First-principles data

LAK + Landauer transport gives C at the Σ3 (111)[1-10] symmetric tilt grain boundary in bcc Mo (interstitial, 2.91 solute atoms per nm²) (remark: the same calculation in r2SCAN missed its lab check on pure metals' clean boundaries; may not be converged) a specific resistance added to the clean boundary's of 0.094 fΩ m², a specific resistance of 0.901 fΩ m², a mean electron reflection probability of 51.2 % and a Landauer conductance per area of 0.5679 ×10¹⁵ S/m².

LAK + Landauer transport predicts that the Σ7(321)[-111] symmetric tilt GB of CsCl-type RuAl with Si replacing Al (1.0 solute atoms/nm²) (remark: the same calculation in r2SCAN missed its lab check on pure metals' clean boundaries; may not be converged) has a specific resistance added to the clean boundary's of -0.030 fΩ m², a specific resistance of 1.15 fΩ m², a mean electron reflection probability of 61.0 % and a Landauer conductance per area of 0.5314 ×10¹⁵ S/m².

r2SCAN + Landauer transport predicts that P substituting for Sc at the Σ5 (310)[001] symmetric tilt grain boundary in L12 Al3Sc (0.95 solute atoms/nm²) (remark: this method missed its lab check on pure metals' clean boundaries; may not be converged) has a specific resistance added to the clean boundary's of 0.27 fΩ m², a specific resistance of 2.06 fΩ m², a mean electron reflection probability of 54.4 % and a Landauer conductance per area of 0.2641 ×10¹⁵ S/m².

r2SCAN + Landauer transport predicts that substitutional S (Si site) at the (110) twin boundary of NiSi in the MnP structure (1.47 solute atoms/nm²) (remark: this method missed its lab check on pure metals' clean boundaries; may not be converged) has a specific resistance added to the clean boundary's of 0.19 fΩ m², a specific resistance of 1.36 fΩ m², a mean electron reflection probability of 45.1 % and a Landauer conductance per area of 0.3326 ×10¹⁵ S/m².

LAK + Landauer transport predicts that Zn at the Σ17 (410)[001] symmetric tilt grain boundary in fcc Cu (substitutional solute on the Cu site, 1.26 atoms nm⁻²) (remark: the same calculation in r2SCAN missed its lab check on pure metals' clean boundaries; may not be converged) has a specific resistance added to the clean boundary's of -0.010 fΩ m², a specific resistance of 0.123 fΩ m², a mean electron reflection probability of 12.3 % and a Landauer conductance per area of 0.9935 ×10¹⁵ S/m².

LAK + Landauer transport gives P at the Σ7 (21-30)[0001] STGB of Ru (hcp) (substitutional solute on the Ru site, 3.28 atoms nm⁻²) (remark: the same calculation in r2SCAN missed its lab check on pure metals' clean boundaries; the solute changed the boundary's structure; may not be converged) a specific resistance added to the clean boundary's of 0.265 fΩ m², a specific resistance of 0.843 fΩ m², a mean electron reflection probability of 55.3 % and a Landauer conductance per area of 0.6555 ×10¹⁵ S/m².

LAK + Landauer transport predicts that interstitial N at the Σ5 (310)[001] symmetric tilt grain boundary in CsCl-type NiAl (3.86 solute atoms per nm²) (remark: the same calculation in r2SCAN missed its lab check on pure metals' clean boundaries; the solute changed the boundary's structure) has a specific resistance added to the clean boundary's of 0.399 fΩ m², a specific resistance of 0.993 fΩ m², a mean electron reflection probability of 49.8 % and a Landauer conductance per area of 0.5009 ×10¹⁵ S/m².

LAK + Landauer transport predicts that the asymmetric Σ75 grain boundary (3 -4 0)/(2 -11 10) (52.2°) of Rh (fcc) with S at the interface (most stable arrangement found, 3.69 solute atoms per nm²) (remark: the same calculation in r2SCAN missed its lab check on pure metals' clean boundaries) has a specific resistance added to the clean boundary's of 0.124 fΩ m², a specific resistance of 0.527 fΩ m², a mean electron reflection probability (incident from the (3 -4 0) grain) of 55.4 %, a mean electron reflection probability (incident from the (2 -11 10) grain) of 55.0 % and a Landauer conductance per area of 1.049 ×10¹⁵ S/m².